DFT results

Compound; Symmetry; Case; Functional; Remark; Result
the gas-phase protolysis Ti(CH3)2Cp2 + HI → Ti(CH3)Cp2I + CH4; -; -; ωB97X-D3(BJ); -; "bond length r(Ti–C) (reactant 1, reacting bond) 2.14 Å; Mayer bond index for the Ti-C bond that reacts in the first reactant 1.11; q_Hirshfeld(Ti) in the first reactant 0.34 e; r(H-I) for the reacting bond of reactant 2 1.61 Å; H–I Mayer bond order in the second reactant (reacting bond) 0.99"
wurtzite zinc(II) oxide; -; defect pair of a Zn-site vacancy and a Be-on-Zn substitution, most stable configuration on the diffusion path; DFT (PBEsol); "a rival form or path lies close; not checked against measurements"; "relaxation volume for q = -2, EF at the VBM -12.0 Å^3; defect relaxation volume in charge state -2 at EF = E_CBM -15.2 Å^3"
pristine monoclinic ZrO2(-111); -; Cl atom (bonded to Ti) of intact adsorbed TiCl4, areal coverage of 0.75 per square nanometer; HSE06 ΔSCF on r2SCAN+rVV10 geometries; its lab check passed, but had no case like this; binding energy Eb of the chlorine 2p3/2 level with respect to the vacuum level of the surface without adsorbates (calibrated to one measured line) 204.25 eV
slab of Si(111) in which every first-layer atom is bonded to one OH; -; etch step (*Si)3Si(OH) + HF(g) + HF(g) → (*Si)3SiF + HF(g) + H2O(g) (HF replacing OH, with a second HF as the proton's relay), cell area 1.15 nm²; r2SCAN+rVV10; so low a frequency is only rough; lower limit of the transition-state imaginary vibrational frequency 153 cm⁻¹
amorphous In-Ga-Zn-O (In:Ga:Zn = 5:1:3); -; "Zn atom (bonded to 4 O; 2.99 Å from the defect) at an O vacancy holding two H (charge 0; as two H on metals; the missing O was bonded to 2 In and 2 Zn; nearest metals In at 2.1 Å, Zn at 2.3 Å, In at 2.4 Å, Zn at 2.6 Å and Zn at 3.7 Å)"; DFT (r2SCAN); "such values missed their lab check; a learned potential made the glass"; "C_Q(⁶⁷Zn) -23.6 MHz; quadrupole asymmetry parameter η 0.54"
β-Ga2O3; C2/m; Ag on Ga's site, charge +1, spin 1/2, on the Ga site with 6 O at a mean 2.00 Å, about C1 symmetry, nucleus: Ga with 4 O at 1.83 to 1.85 Å, 1.85 Å from the atom with the most spin; r2SCAN on HSE06 geometries; "the isotropic part lacks core polarization; in a test radical the isotropic part was over 25% off the all-electron value"; "A_iso(⁶⁹Ga) -35.3 MHz; anisotropic part (A∥ − a_iso)/2 of the ⁶⁹Ga hyperfine interaction 2.58 MHz"
pristine monoclinic HfO2(001); -; "Cl atom (in Cl3Si; bonded to Si; one of 2 alike) of reacted SiCl4 (split into Cl3Si (on Hf and O) and Cl (on Hf)), areal coverage of 0.95 per square nanometer"; r2SCAN+rVV10; "the surface is metastable, as it has a lower form; includes a rearrangement of the slab; other products may be lower"; "Cl-Si bond distance 2.01 Å; perpendicular height above the outermost heavy atom of the adsorbate-free substrate 3.3 Å"
free-standing (101) slab of tetragonal (P42/nmc) Hf0.5Zr0.5O2 with 6 cation layers; -; indexed on a 3.6 × 3.6 × 5.2 Å cell, Hf and Zr in alternate planes, with 2 H2O taken up on each face, doped with 1 Ti for Hf per 45 Å² cell, dopants in the outermost cation layer at the face with the higher vacuum level before doping; PBEsol on r2SCAN+rVV10 geometries; "the same calculation in r2SCAN+rVV10 missed its lab check; the doped film is only metastable with the dopants in the middle"; Ti segregation energy relative to the film centre (negative if favourable) -0.192 eV per Ti
anatase titania; -; defect pair of a N-on-O substitution and a N-on-O substitution, charge -1, spin 1/2, about C1 symmetry, nucleus: O with 3 Ti at 1.93 to 1.99 Å, 2.76 Å from the atom with the most spin; hybrid DFT (HSE06); this charge is never the stable one; PAW-sphere p spin population of the atom 0.025 electrons
the aqueous cleavage of the Ti-O bond of Ti(OH)3-OTi(OH)3 (a cluster model of TiO2) by oxalic acid; -; 3 further explicit waters, etchant at 1 mol/L, a path on which the metal first binds the new group; PBE0-D3(BJ)/SMD//B3LYP-D4; "this method missed its lab check; the change with temperature is unreliable; the metal has fewer neighbors than in many solids, so may react far more easily than its film; the metal may hold too few waters; ωB97M-V's barriers on metals are below measured ones; forms with a further bridge, which can be much lower, were left out"; log10 k (Eyring, per bond, k in s⁻¹, 80 °C, 1 M etchant) 4.4
diamond-cubic germanium; -; Cr interstitial defect, at the measured lattice, charge +1, spin 5/2, about Td symmetry, nucleus: Ge with 4 Ge at 2.45 Å, 6.19 Å from the atom with the most spin, mean of 12 alike; hybrid DFT (HSE06); -; "Voronoi spin population of the atom 0.003 electrons; spin-up minus spin-down s occupation in the atom's PAW sphere 0.001 electrons; PAW-sphere p spin population of the atom 0.001 electrons"
dinickel silicide; Pnma, orthorhombic; Ga_i migration, lattice parameters b < a < c; PBEsol on r2SCAN geometries; "not checked against measurements; a lower path may be missing"; "migration energy along [010] 1.28 eV; migration barrier in all three dimensions 1.48 eV; solution energy at the highest saddle point, relative to bulk Ga 4.89 eV; Em for the direct interstitial mechanism, solute never residing on a host site 0.64 eV"
cassiterite (stannic oxide); -; defect pair of a Zn-on-Sn substitution and a Nb-on-Sn substitution, charge +1, spin 1, about C1 symmetry, nucleus: Sn with 6 O at 2.03 to 2.08 Å, 4.7 Å from the atom with the most spin; DD-PBE0 on HSE06 geometries; the isotropic part lacks core polarization; "a_iso(¹¹⁹Sn) 11.2 MHz; A_dip(¹¹⁹Sn) (A∥ = A_iso + 2A_dip) 0.19 MHz"
cubic BN (F-43m) doped with Mg on 6.25% of the B sites (5.3×10²¹ cm⁻³); -; regularly spaced neutral dopants, constrained to the pristine r2SCAN cell, no SO coupling; TASK on r2SCAN geometries; not checked against measurements; "doping-induced shift of the lowest sublevel of the split valence band edge -1.037 eV; lowest-sublevel spectral weight of the split valence band edge Ev 18 %; shift of the second-lowest VBM sublevel (doped − undoped) 0.329 eV; weight of the second-lowest split VBM level in the spectral function 76 %"
magnesium substituting for gallium near the interface of amorphous Al2O3 on amorphous InGaZnO4; -; distance to interface 2 = 0.2 Å, in a-InGaZnO4, O coordination number 5; hybrid DFT (HSE06); one site in one model; "total spin magnetization in charge state +1 0.00 Bohr magnetons; d_min of the Mg atom (bond to O, q = +1) 1.968 Å; IAO charge on the magnesium atom (q = +1) 1.70 e"
O2* → 2 O* on Ru(10-15) with 1.2 nm⁻² of preadsorbed 2,3-dimethylbutadiene; -; 1.69 nm² cell, dmbd: 2,3-dimethylbutadiene; harmonic transition-state theory on optB88-vdW//rev-vdW-DF2; "the same calculation in rev-vdW-DF2 missed its lab check on clean surfaces' barriers; an adsorbed state may be short-lived; it may split as it lands"; "log10 kf(200 °C) in s⁻¹ 13.0; log10 kf(300 °C) in s⁻¹ 13.1; log10 kf(400 °C) in s⁻¹ 13.1"